Computed values

ωB97M-V//ωB97X-D3(BJ) run on the gas-phase dissociation WClBr⁻ → WBr + Cl⁻ (remark: not checked against measurements; a ground state's spin is unsure; the ion may have a lower form) finished: 0 K dissociation energy = 2.84 eV
r2SCAN+rVV10 run on one Fe atom on suspended single-layer 1H-MoS2 with one O substituting for S on the upper side, at the saddle point for penetration through the sheet finished: nearest-neighbour Fe–S distance = 2.36 Å, distortion energy of the sheet = 4.24 eV
a collision-limit estimate on r2SCAN-D4//PBE0-D3(BJ) with Lindemann falloff run on the gas-phase reaction Al(CH3CH(CH3)O)(C2H5)2 → Al(CH3CH(CH3)O)(C2H5)(CH2) + CH3 (remark: not checked against measurements) finished: log₁₀ k_ub (s⁻¹), upper bound at T = 300 °C and p(N2) = 100 Pa = -9.3
HSE06 on r2SCAN+rVV10 geometries run on (Ca, V)-codoped AlN in the rocksalt structure (16.7% and 8.33% of cation sites, respectively), zero pressure, one Al36Ca8V4N48 SQS (remark: not checked against measurements) finished: ΔE_v relative to wurtzite (anion alignment) = -0.16 eV, conduction-band offset relative to the wurtzite phase, aligned at the anions = 0.06 eV
r2SCAN run on low-density amorphous InGaZnO4 (5.53 g/cm³), O atom (bonded to 2 In and 2 Zn; 2.92 Å from the defect) at interstitial H (charge -1; as H on metal; nearest metals Zn at 1.8 Å, In at 1.9 Å, Ga at 2.6 Å, Zn at 2.7 Å and Ga at 3.4 Å) (remark: not checked against measurements; a learned potential made the glass; usually not the lowest form at this charge; without the cell's charged background, about 0.2 eV higher per unit of positive charge; with the core hole its sign may differ) finished: initial-state chemical shift of the O 1s binding energy from its mean in the defect-free film = -0.21 eV, initial-state chemical shift of the O 1s XPS binding energy from the same atom's defect-free value = 0.26 eV
CCSD(T) with measured sublimation enthalpies run on the reaction Ru(PF3)5(g) + 3 CH3CH2I(g) + 15 H2(g) → Ru(s) + 3 C2H4(g) + 5 PH3(g) + 15 HF(g) + 3 HI(g) finished: reaction enthalpy ΔH at T = 298 K = 11.86 eV
harmonic transition-state theory on rev-vdW-DF2 run on the reaction SiH2F* → SiHF* + H* on Si-terminated NbSi2(10-12) (remark: this method missed its lab check on barriers; the surface itself rearranges; further bonds break past the saddle) finished: log₁₀(k_−1/s⁻¹), reverse step, per site with θ = 1 for each reacting adsorbate, T = 300 °C = 8.7
r2SCAN run on amorphous In-Zn oxide (In:Zn = 1:3), Zn atom (bonded to 4 O; 3.07 Å from the defect) at interstitial H (charge -1; as H on metal; nearest metals Zn at 1.7 Å, Zn at 1.7 Å, Zn at 2.9 Å, In at 2.9 Å and Zn at 3.1 Å) (remark: such values missed their lab check; a learned potential made the glass; usually not the lowest form at this charge) finished: ⁶⁷Zn quadrupolar coupling constant C_Q = 19.9 MHz, quadrupolar asymmetry parameter η_Q = 0.48
ωB97M-V/C-PCM//B3LYP-D4 run on aqueous cleavage of the Si-C bond of SiF-CH2 at a corner of the cage Si4(CH2)6, whose other corners bear H (a cluster model of SiC) by HF, microsolvated by 3 extra waters, 1 mol/L etchant, associative route (remark: this method missed its lab check) finished: Gibbs free energy of the reactant complex relative to the separated reactants at 25 °C = 38.2 kJ/mol, ΔG of the adduct intermediate with respect to the separate reactants at 25 °C = 143.1 kJ/mol, relative Gibbs energy of TS2 at 25 °C (Si-C cleavage and 2 H transfers, separated reactants = 0) = 182.4 kJ/mol, Gibbs free energy change from the separated reactants to the product complex at 25 °C = -55.9 kJ/mol
CCSD(T)//ωB97X-D3(BJ) run on gas-phase dissociative ionization e⁻ + MoCp(OH) → Mo(OH) + Cp⁺ + 2 e⁻ (remark: not checked against measurements; a large triples correction) finished: thermochemical onset at 0 K = 12.65 eV
HSE06 on r2SCAN geometries run on amorphous In-Ga-Zn oxide (In:Ga:Zn = 1:3:2), O atom (bonded to 2 In and 1 Ga at 1.82 to 2.22 Å), defect-free, quenched sample 7 (remark: such values missed their lab check; a learned potential made the glass) finished: nuclear quadrupole coupling constant C_Q of ¹⁷O = 5.05 MHz
RPBE run on normal As–As bond in the vicinity of the In0.5Ga0.5As(001)/Al2O3 interface (In0.5Ga0.5As with As termination), 1.2 Å into the In0.5Ga0.5As from interface 2, the lower As-terminated (001) face of In0.5Ga0.5As against Al2O3, total charge 0, reaction: As-As + H2O → As-OH + H-As (remark: one path at one site in one model; an end point may not be fully relaxed; the path dips below its start; not checked against measurements) finished: initial-state energy on the reaction path, measured from the bare neutral site and isolated H2O = 0.68 eV
PBEsol run on Al2Au (Fm-3m, No. 225), Au_Al-V_Al pair (remark: the same calculation in r2SCAN missed its lab check on diffusion in compounds) finished: E_f,eff (300 °C, stoichiometric composition) = 2.93 eV
HSE06 on r2SCAN geometries run on amorphous multicomponent oxide with In, Ga and Zn cations in a mole ratio of 2:1:1, O atom (bonded to 4 In; 3.65 Å from the defect) at interstitial H (charge +1; as a hydroxyl; nearest metals Zn at 2.5 Å, In at 2.7 Å, In at 2.8 Å, In at 3.2 Å and In at 3.2 Å) (remark: such values missed their lab check; a learned potential made the glass) finished: nuclear quadrupole coupling constant C_Q of ¹⁷O = 3.51 MHz
PBEsol on HSE06 geometries run on diamond cubic Si (Fd-3m), Cd on Si's site, charge +1, spin 3/2, about Td symmetry, nucleus: Si with 4 Si at 2.35 Å, 7.72 Å from the atom with the most spin, mean of 12 alike (remark: the isotropic part lacks core polarization) finished: ²⁹Si isotropic hyperfine coupling constant = -1.66 MHz, ²⁹Si anisotropic HFCC A_aniso (A∥ = A_iso + 2A_aniso) = -0.79 MHz
PBEsol run on CsCl-type CdCa finished: lattice parameter a = 3.770 Å [lab value: a = 3.83 Å (bcc)]